Calculated properties

When AuCuSn2(11-20) surface (#149) (7.3 Å film) is calculated with DFT-LDA, the work function φ is 4.47 eV.
We ran DFT (PBE) on the (010) surface of HfGeO4 (Cmmm) (6.7 Å film) and found that its electron affinity (EA) is 5.40 eV.
We ran PET-OMAD-S (machine-learned potential) on In substituting for Sn in SnSSe (I41md) (1 in 8) and found that its substitutional energy is 0.39 eV.
We ran DFT (PBEsol) on PtNi2Al3 (Cmmm) and found that its density of states N(E) averaged over approximately E_F ± 0.4 eV is 0.390 states/eV per atom.
When a slab cut parallel to the (010) plane of MgZn2O3 (about 15 Å thick ({110} on the underlying cubic axes), with Cu for the outermost Zn) is calculated with DFT (PBE), the work function φ is 5.69 eV.
We ran vdW-DF-cx on TiCo2Al(110) surface (#123) (4.1 Å film) and found that its work function φ is 4.30 eV.
When NbC (#194) is calculated with DFT (r2SCAN), the density of states N(E) averaged over approximately E_F ± 0.2 eV is 0.415 states/eV per atom.
We ran PW91 on PtNiGe2(010) surface (#31) (16.7 Å film) and found that its density of states N(E) averaged over approximately E_F ± 0.2 eV is 0.422 states/eV per atom.
We ran DFT (PBE) on a sheet of Hf3TiS8 (P-3m1) (3 layers) and found that its electron affinity (EA) is 5.69 eV.
When ordered In0.6Ga0.4P0.4As0.6(11-20) surface (#160) (6.3 Å film) is calculated with DFT (PBE), the surface energy per unit area is 0.52 J m⁻².
When Cs2PdHgI3Cl3 (#42) is calculated with DFT (PBE), the mean I NN distance is 2.658 angstrom.
When ordered In0.5Al0.5N (#160) is calculated with DFT (PBE), the unit cell dimension a is 3.331 angstrom, the c lattice constant is 16.57 angstrom, the density is 5.314 g/cm3, the average distance from each atom to its closest neighbor is 1.967 angstrom and the smallest interatomic separation is 1.874 angstrom.
When Ca4SeO3 (#221) is calculated with MACE-MPA-0 (machine-learned potential) (remark: doubtful: the cell and its end members may not have kept one structure), the alloy formation enthalpy from the Fm-3m parent compounds CaSe and CaO is 367.8 meV/atom.
We ran DFT (PBEsol) on Fe3Sn(110) surface (#225) (8.4 Å film) and found that its net magnetic moment μ is 1.76 μ_B/atom.
When BaAu2PbO4(010) surface (#12) (5.7 Å film) is calculated with revPBE, the work function φ is 4.19 eV.
We ran DFT (PBE) on a substitutional lead impurity at the molybdenum site in β-MoGe2 (under +1% of biaxial strain in the (001) plane, 1 in 9) (remark: doubtful: it includes the strain energy of another functional's geometry) and found that its substitutional energy is 4.91 eV.
When VSe(11-20) surface (#194) (7.3 Å film) is calculated with DFT (PBE) (remark: not the ground state; doubtful), the surface energy per unit area is 0.71 J m⁻².
When TiSiC2 (#156) is calculated with DFT (PBE), the computed minimum direct energy gap is 0.984 eV.
We ran SevenNet-0 (machine-learned potential) on Zr substituting for Sc in rock-salt ScP (Fm-3m) (1 in 16) and found that its substitutional energy is 0.20 eV.
We ran hybrid DFT (HSE06) on ordered Mg0.2Zn0.8S0.2Se0.8 (#160) and found that its computed minimum direct energy gap is 2.613 eV.
When ordered Sc0.5In0.5N(001) surface (#141) (9.1 Å film) is calculated with optB88-vdW, the electron affinity (EA) is 3.88 eV.
When neutral hydrogen at an interstitial site in alpha-Al (27-atom cell, from the pure elements) is calculated with DFT (PBE), the energy of formation is 0.83 eV.
We ran DFT (PBEsol) on a neutral nitrogen vacancy defect in Zr2TaC2N (#139) (30-atom cell, from the pure elements) and found that its energy of formation is 2.40 eV.
When a substitutional barium impurity at the rubidium site in ordered Cs0.5Rb0.5Cl (#123) (under +2% of biaxial strain in the (001) plane, 1 in 8) is calculated with SevenNet-l3i5 (machine-learned potential), the substitutional energy is -2.00 eV.